amorphous InGaZnO4 of low density (5.53 g/cm³), O atom (bonded to 2 In and 1 Zn; 2.86 Å from the defect) at an O vacancy holding two H (charge +2; as one H on metal and a hydroxyl; the missing O was bonded to 2 In and 1 Zn; nearest metals In at 2.1 Å, In at 2.1 Å, Zn at 2.6 Å, Zn at 3.6 Å and Zn at 3.6 Å) | LAK on r²SCAN geometries (remark: such values missed their lab check; a learned potential made the glass) | nuclear quadrupole coupling constant C_Q of ¹⁷O: 3.77 MHz